| Formula | Case | Theory | Remark | Result |
|---|---|---|---|---|
| substitutional S on Mo sites at the (114)[11̄0] symmetric tilt grain boundary of C11b-MoSi₂ | substituting on the most open Mo site, one solute atom per 0.81 nm² | r2SCAN | not checked against measurements; the solute relaxes over 1 Å off that site | energy change on moving the solute from a substitutional site in bulk MoSi₂ to the segregation site -2.36 eV |
| Cl substituting for Si at the coincidence interface of tetragonal MoSi2(110) with β-Si3N4(0001) | one solute atom per 0.53 nm², matched at 3:1 surface cells, rotated by 29.9°, Si3N4 strained by 3.1% and 2.8% | r2SCAN | not checked against measurements; an idealized interface, with no sites tried inside the Si3N4 | ΔE_seg for the lowest-energy segregation site, bulk MoSi₂ substitutional reference (negative = attractive) -3.39 eV |
| B replacing Si at the coincidence heterointerface of the tetragonal polymorph of MoSi₂, (110) face, and the Ta-terminated (0001) face of WC-prototype TaN | substituting on the most open Si site, one solute atom per 0.71 nm², matched at 4:9 surface cells, rotated by 0.1°, TaN strained by 2.8% and 2.5% | r2SCAN | not checked against measurements; an idealized interface, with no sites tried inside the TaN; the solute relaxes over 1 Å off that site | energy change on moving the solute from a substitutional site in bulk MoSi₂ to the segregation site -0.79 eV |
| P substituting for Si at the coincidence interface of tetragonal MoSi2(110) with Ti-terminated TiN(111) | substituting on the most open Si site, one solute atom per 0.71 nm², matched at 4:9 surface cells, rotated by 0.1°, TiN strained by 0.9% and 0.6% | r2SCAN | not checked against measurements; an idealized interface, with no sites tried inside the TiN | energy change on moving the solute from a substitutional site in bulk MoSi₂ to the segregation site -0.21 eV |